Compound	System	Method	Remark	⁷¹Ga quadrupolar coupling constant C_Q [MHz]
a-InGaZnO4 at a low density of 5.53 g/cm³	Ga atom (bonded to 4 O; 3.36 Å from the defect) at interstitial H (charge -1; as H on metal; nearest metals Zn at 1.7 Å, In at 1.9 Å, Ga at 3.1 Å, Ga at 3.4 Å and Zn at 3.4 Å)	LAK on r2SCAN geometries	such values missed their lab check; a learned potential made the glass; usually not the lowest form at this charge; the sign means little, as η is near 1	-17.6